gas-phase ligand-exchange intermediate (reactants AlH(C2H5)2 + BH3, products AlH2(C2H5) + BH2CH2CH3), singlet, with both the old and the new bonds
functional: ωB97X-D3(BJ)
Al-C distance (bond that the reaction breaks): 2.20 Å
Al-C Mayer bond order (bond that the reaction breaks): 0.39
B-H distance (bond that the reaction breaks): 1.29 Å
B-H Mayer bond order (bond that the reaction breaks): 0.54
Al-H distance (bond that the reaction forms): 1.75 Å
Al-H Mayer bond order (bond that the reaction forms): 0.41

reactant complex of the gas-phase ligand exchange Pt(CH3)2(cod) + Al(C2H5)3 → Pt(C2H5)(CH3)(cod) + Al(C2H5)2(CH3), singlet; cod: 1,5-cyclooctadiene
functional: ωB97X-D3(BJ)
Al-C distance (bond that the reaction forms): 3.02 Å
Al-C Mayer bond order (bond that the reaction forms): 0.10

the reactant complex of the gas-phase ligand exchange YCp3 + AlH3 → YHCp2 + AlH2Cp, singlet
functional: ωB97X-D3(BJ)
Al-C distance (bond that the reaction forms): 2.33 Å
Al-C Mayer bond order (bond that the reaction forms): 0.38

gas-phase adduct of Al(CH3)ClF with HF preceding protonolysis to AlClF2 and CH4, singlet
functional: ωB97X-D3(BJ)
Al-C distance (bond that the reaction breaks): 1.93 Å
Al-C Mayer bond order (bond that the reaction breaks): 1.12
H-F distance (bond that the reaction breaks): 0.96 Å
H-F Mayer bond order (bond that the reaction breaks): 0.85
Al-F distance (bond that the reaction forms): 2.03 Å
Al-F Mayer bond order (bond that the reaction forms): 0.37

the gas-phase protolysis Al(CH3)(NH2)Cl + NH3 → Al(NH2)2Cl + CH4
functional: ωB97X-D3(BJ)
Al-C distance (reacting bond in the first reactant): 1.93 Å
Al-C Mayer bond order (reacting bond in the first reactant): 1.12
Hirshfeld charge on the Al in the first reactant: 0.57 e
H-N distance (reacting bond in the second reactant): 1.01 Å
H-N Mayer bond order (reacting bond in the second reactant): 1.00